DFT results

Q: What does DFT-r2SCAN give for substitutional germanium on the aluminum site in TiPtAl intermetallic (space group No. 194) (1 in 12)?
A: The density of states within about 0.4 eV of the Fermi level is 0.684 states/eV per atom.

Q: What does PET-OMAD-S (machine-learned potential) give for Sc$_{2}$TeSe (space group No. 160)?
A: The bulk modulus is 77 GPa.

Q: What does DFT-r2SCAN give for MgGaVS$_{3}$Se (space group No. 8)?
A: The mean electron mass is 0.75 electron masses.

Q: What does DFT-HSE06 give for CdGa$_{6}$N$_{2}$P$_{5}$ (space group No. 5) (middle pair) (remark: doubtful: it includes the strain energy of another functional's geometry)?
A: The interaction energy of the pair (negative for attraction) is -0.311 eV.

Task: estimate the TM result for substitutional thallium on the aluminum site in ScFe$_{4}$Ga$_{4}$Al$_{4}$ intermetallic (space group No. 139) (25% Tl).
Answer: density of states within about 0.4 eV of the Fermi level 0.530 states/eV per atom, spin polarisation near the Fermi level -30.45 %, net spin moment of the cell 5.851 μB and largest spin moment on one atom 1.584 μB

Q: What does DFT-HSE06 give for substitutional carbon on the nitrogen site (next to 5 Ti and 1 Zr) in hafnium zirconium titanium nitride HfZr$_{3}$Ti$_{4}$N$_{4}$ (space group No. 6) (1 in 8)?
A: The density of states within about 0.4 eV of the Fermi level is 0.341 states/eV per atom.

Q: What does SG4 give for substitutional zinc on the indium site (site 3 of 5) in In$_{5}$AlN$_{5}$As (space group No. 1) (1 in 10)?
A: The density of states within about 0.4 eV of the Fermi level is 0.058 states/eV per atom.

Task: estimate the DFT-PBEsol result for a neutral rubidium-on-silver antisite defect in rubidium silver chromium chloride Rb$_{2}$AgCrCl$_{6}$ (space group No. 225) (40-atom cell).
Answer: net spin moment of the cell 12 μB and largest spin moment on one atom 2.768 μB

Task: estimate the AM05 result for ZnCd5SnO8 (space group Immm) (remark: doubtful: the cell and its end members may not have kept one structure).
Answer: energy of mixing from Cd6SnO8 and Zn6SnO8 in the Fm-3m structure 22.18 meV/atom

Task: estimate the DFT-HSE06 result for a 2D slab of SnGeSe$_{2}$ (space group No. 14) (2 layers).
Answer: electron affinity 3.34 eV

Task: estimate the LDA+U result for K2NaCuF6 (space group Fm-3m) (remark: not the ground state).
Answer: net moment 0.20 μB per atom

Q: What does GAM give for Sc$_{4}$Li$_{2}$AlGa$_{3}$ intermetallic (space group No. 38) (remark: doubtful: it relaxed to a cell whose proportions differ from the given one's by over 8%)?
A: The volume is 19.3 Å³ per atom.

Task: estimate the DFT-HSE06 result for the (100) face of strontium ruthenium phosphide SrRuP (space group No. 129) (6.0 Å film) (remark: doubtful: it includes the strain energy of another functional's geometry).
Answer: surface energy 1.23 J/m²

Task: estimate the rVV10 result for Lu substituting for Hf in HfSe3 (space group P21/m) (1 in 8).
Answer: density of states within about 0.4 eV of the Fermi level 0.273 states/eV per atom

Q: What does DFT (LDA) give for substitutional zinc on the aluminum site in HfTiAl$_{4}$ intermetallic (space group No. 216) (1 in 32) (remark: doubtful: it includes the strain energy of another functional's geometry)?
A: The substitution energy is -0.39 eV.

Q: What does DFT-PBEsol give for a neutral selenium-on-nickel antisite defect (10-fold site) in a sheet of nickel aluminum selenide Ni$_{5}$AlSe$_{2}$ (32-atom cell, from the pure elements)?
A: The defect formation energy is 1.54 eV.

Q: What does HSE06+D3 give for ScSbSe$_{3}$ (space group No. 11)?
A: The computed band gap is 1.15 eV.

Task: estimate the DFT-r2SCAN result for the (100) face of TiNbMo$_{5}$ intermetallic (space group No. 42) (7.9 Å film).
Answer: mean distance to the nearest neighbour 2.571 Å, distance between the film's outermost nuclei 6.314 Å and shortest distance between two atoms 2.444 Å

Q: What does DFT-PBEsol give for the titanium tantalum carbide Ti$_{3}$Ta$_{2}$C$_{4}$ (space group No. 12)?
A: The lowest optical phonon at the zone centre (negative if imaginary) is 134.4 cm⁻¹.

Q: What does r²SCAN+rVV10 give for the (100) face of orthorhombic tungsten monoboride (6.3 Å film)?
A: The work function is 4.88 eV.

Q: What does HISS give for the (110) face of lanthanum oxide La$_{2}$O (space group No. 123) (10.2 Å film) (remark: doubtful: it includes the strain energy of another functional's geometry)?
A: The surface energy is 0.63 J/m².

Task: estimate the DFT-r2SCAN result for MoAl$_{2}$ intermetallic (space group No. 63).
Answer: lattice constant a 3.686 Å, lattice constant b 13.29 Å and lattice constant c 3.678 Å

Q: What does DFT-PBEsol give for the (100) face of TiRhPtAu intermetallic (space group No. 119) (5.9 Å film)?
A: The density of states within about 0.2 eV of the Fermi level is 0.930 states/eV per atom.

Q: What does HISS give for substitutional silver on the platinum site in La$_{2}$PtCu$_{3}$ intermetallic (space group No. 69) (1 in 6)?
A: The density of states within about 0.4 eV of the Fermi level is 0.509 states/eV per atom.

Q: What does HSE06+BSE give for the scandium indium tungsten oxide ScInW$_{2}$O$_{8}$ (space group No. 164)?
A: The binding energy of the lowest direct exciton is 1.094 eV, the energy of the lowest bright exciton is 4.005 eV, the reflectance at 589 nm is 11.32 % and the refractive index at 589 nm is 2.014.

Task: estimate the r²SCAN+SOC result for substitutional silicon on the germanium site in yttrium nickel aluminum germanide Y$_{3}$NiAl$_{3}$Ge$_{2}$ (space group No. 157) (1 in 6).
Answer: density of states within about 0.4 eV of the Fermi level 0.426 states/eV per atom

Q: What does DFT-HSE06 give for the (100) face of RbNbAsO$_{5}$Cl (space group No. 129) (6.7 Å film)?
A: The ionization potential is 8.01 eV.

Q: What does DFT-HSE06 give for Y$_{2}$SbTe (space group No. 166) (remark: doubtful: it includes the strain energy of another functional's geometry)?
A: The energy of formation is -1.51 eV per atom.

Q: What does DFT-PBEsol give for GdCuIn intermetallic (space group No. 189)?
A: The bulk modulus is 82 GPa.

Q: What does DFT (LDA) give for substitutional phosphorus on the nitrogen site (next to 2 Mg and 4 Zr) in magnesium zirconium nitride MgZr$_{3}$N$_{4}$ (space group No. 139) (1 in 20) (remark: doubtful: it includes the strain energy of another functional's geometry)?
A: The substitution energy is 3.76 eV.

Task: estimate the DFT (LDA) result for Hf2Nb2Se3STe4 (space group P1) (remark: doubtful: it includes the strain energy of another functional's geometry).
Answer: energy of formation -0.90 eV per atom

Task: estimate the r²SCAN+D3(BJ) result for In$_{8}$Te$_{3}$Se$_{3}$S$_{2}$ (space group No. 6).
Answer: lattice constant a 7.084 Å, lattice constant b 4.101 Å and lattice constant c 17.32 Å